LAK run on chalcopyrite-type CuPN2, Ru on the Cu site (Ru_Cu), 25% Ru substitution finished: theoretical gap between the highest occupied and lowest unoccupied levels = 0.097 eV
r2SCAN run on Ga3AlP2Sb2 (space group C2), neutral Ga antisite on the Sb site (Ga_Sb), cell size N_atoms = 32 (remark: doubtful: the moment doesn't fit the electron count, so bands are partly filled on this k-mesh) finished: net μ_spin per cell = 1.222 μB, largest atomic spin magnetic moment = 0.183 μB
r2SCAN run on Ca2YAu3 (space group Cmmm), neutral Au antisite on the Y site (Au_Y), cell size N_atoms = 24 finished: density of states N(E) averaged over approximately EF ± 0.4 eV = 0.577 states/eV per atom
PBEsol run on K3H2F (space group P-3m1) finished: incompressibility = 19 GPa